the gas-phase dissociative ionization e⁻ + BMe2(OCH2CF3) → BMe(OCH2CF3) + CH3⁺ + 2 e⁻; r²SCAN-D4//ωB97X-D3(BJ) (remark: not checked against measurements); Eth (thermochemical, 0 K): 14.24 eV
gas-phase ion-pair formation e⁻ + SnH3(NHtBu) → SnH2(NHtBu)⁺ + H⁻ + e⁻; PBE0-D3(BJ)//ωB97X-D3(BJ) (remark: not checked against measurements); Eth (thermochemical, 0 K): 8.87 eV
gas-phase dissociative electron attachment e⁻ + NiCp2 → NiCp + Cp⁻; r²SCAN-D4//ωB97X-D3(BJ) (remark: not checked against measurements); Eth (thermochemical, 0 K): 2.12 eV
the gas-phase dissociative electron attachment e⁻ + Zr(SiCl3)Cl3 → ZrCl3⁻ + SiCl3; B2GP-PLYP-D3(BJ)//ωB97X-D3(BJ) (remark: not checked against measurements; a ground state's spin is unsure; spin-contaminated); Eth (thermochemical, 0 K): 1.28 eV
Mo⁺ + PF3 + 2e⁻ product channel in the electron ionization of gas-phase Mo(PF3); PBE0-D3(BJ)//ωB97X-D3(BJ) (remark: not checked against measurements; a ground state's spin is unsure); Eth (thermochemical, 0 K): 7.37 eV
gas-phase dissociative ionization e⁻ + SbH2(OiPr) → SbH2⁺ + OiPr + 2 e⁻; CCSD(T)//ωB97X-D3(BJ) (remark: not checked against measurements); Eth (thermochemical, 0 K): 11.45 eV
gas-phase ion-pair formation e⁻ + GeH2MeCl → GeHMeCl⁺ + H⁻ + e⁻; PBE0-D3(BJ)//ωB97X-D3(BJ) (remark: not checked against measurements); Eth (thermochemical, 0 K): 10.22 eV
gas-phase DI channel e⁻ + CFI3 → 2e⁻ + CI3⁺ + F; r²SCAN-D4//ωB97X-D3(BJ); Eth (thermochemical, 0 K): 11.55 eV
the gas-phase dissociative electron attachment e⁻ + FeH2(CO) → FeH2⁻ + CO; r²SCAN-D4//ωB97X-D3(BJ) (remark: not checked against measurements; a ground state's spin is unsure); Eth (thermochemical, 0 K): -0.34 eV
gas-phase dissociative ionization e⁻ + InMe → In⁺ + CH3 + 2 e⁻; ωB97M-V//ωB97X-D3(BJ) (remark: not checked against measurements); Eth (thermochemical, 0 K): 7.98 eV
SiClI2 + Cl⁺ + 2e⁻ channel in the electron ionization of gas-phase SiCl2I2; B2GP-PLYP-D3(BJ)//ωB97X-D3(BJ) (remark: not checked against measurements); Eth (thermochemical, 0 K): 17.22 eV
gas-phase dissociative electron attachment e⁻ + SiMe3 → SiMe2⁻ + CH3; CCSD(T)//ωB97X-D3(BJ) (remark: not checked against measurements); Eth (thermochemical, 0 K): 2.20 eV
gas-phase dissociative electron attachment e⁻ + MoCl5(NHMe) → MoCl4(NHMe) + Cl⁻; PBE0-D3(BJ)//ωB97X-D3(BJ) (remark: not checked against measurements); Eth (thermochemical, 0 K): -2.23 eV
capture of a free electron by vapor-phase GaCl(NH3) with dissociation to GaCl⁻ + NH3; B2GP-PLYP-D3(BJ)//ωB97X-D3(BJ) (remark: not checked against measurements); Eth (thermochemical, 0 K): 0.22 eV
reaction SiH2(OH)2(g) + e⁻ → SiH(OH)2⁻(g) + H(g); ωB97M-V//ωB97X-D3(BJ) (remark: not checked against measurements); Eth (thermochemical, 0 K): 2.84 eV
gas-phase dissociative ionization e⁻ + SiHMeCl2 → SiHMeCl + Cl⁺ + 2 e⁻; ωB97M-V//ωB97X-D3(BJ) (remark: not checked against measurements); Eth (thermochemical, 0 K): 17.90 eV
gas-phase dissociative ionization e⁻ + BMeBr → BMe + Br⁺ + 2 e⁻; B2GP-PLYP-D3(BJ)//ωB97X-D3(BJ) (remark: not checked against measurements); Eth (thermochemical, 0 K): 15.02 eV
gas-phase dissociative ionization e⁻ + ZnCl2(SMe2) → ZnCl(SMe2)⁺ + Cl + 2 e⁻; PBE0-D3(BJ)//ωB97X-D3(BJ) (remark: not checked against measurements); Eth (thermochemical, 0 K): 10.50 eV
reaction RuFCl2(g) + e⁻ → RuCl2⁻(g) + F(g); B2GP-PLYP-D3(BJ)//ωB97X-D3(BJ) (remark: not checked against measurements; an electronic state is unsure); Eth (thermochemical, 0 K): 0.56 eV
gas-phase electron-impact dissociative ionization As(NH2)2 + e⁻ → NH2⁺ + As(NH2) + 2e⁻; CCSD(T)//ωB97X-D3(BJ) (remark: not checked against measurements; a ground state's spin is unsure); Eth (thermochemical, 0 K): 13.92 eV
gas-phase dissociative ionization e⁻ + 1-C6H12 → nPr + allyl⁺ + 2 e⁻, parent molecule: 1-hexene, allyl: allyl radical; ωB97M-V//ωB97X-D3(BJ); Eth (thermochemical, 0 K): 11.13 eV
gas-phase dissociative electron attachment e⁻ + Sc(vinyl)Cl2 → ScCl2 + C2H3⁻; CCSD(T)//ωB97X-D3(BJ) (remark: not checked against measurements); Eth (thermochemical, 0 K): 3.22 eV
gas-phase ion-pair formation e⁻ + WCp(CO)(NO) → WCp(NO)⁻ + CO⁺ + e⁻; PBE0-D3(BJ)//ωB97X-D3(BJ) (remark: not checked against measurements; a ground state's spin is unsure); Eth (thermochemical, 0 K): 15.23 eV
gas-phase dissociative ionization e⁻ + Zr(NMe2)2(OH)2 → Zr(NMe2)2(OH) + OH⁺ + 2 e⁻; r²SCAN-D4//ωB97X-D3(BJ) (remark: not checked against measurements); Eth (thermochemical, 0 K): 18.23 eV